First-principles data

| Formula | Space group | System | Theory | Density of states within about 0.4 eV of the Fermi energy [states/eV per atom] |
|---|---|---|---|---|
| orthorhombic Ti3SnN | Cmcm | neutral V_{Sn} center, supercell size: 30 atoms | r2SCAN | 0.667 |
| rhombohedral Sc2MoAl3 | R-3m | neutral V_{Sc} center, supercell size: 24 atoms | r2SCAN | 0.665 |